| Compound | Symmetry | System | Theory | Result |
|---|---|---|---|---|
| AuSn3Sb (010) | P2_1/c, No. 14 | 6.7 Å film | DFT-PBEsol | E_surf 0.4 J/m2 |
| CrAlSe3 | Cmc2_1, No. 36 | sheet, 1 layer | vdW-DF-cx | electron affinity χ 5.1 eV |